DFT results

[MACE-MPA-0 (machine-learned potential)] orthorhombic ZrSi (zirconium monosilicide) (space group Cmmm, #65), with the lattice vectors of TiSi: wavenumber of the lowest-lying optical phonon at the Brillouin zone centre (negative if imaginary) = 176.2 cm^-1
[GGA-PBE] TiV4Si3 (space group I4/mcm), -1.5% biaxial strain in the (001) plane: calculated VBM–CBM gap = 0.0 eV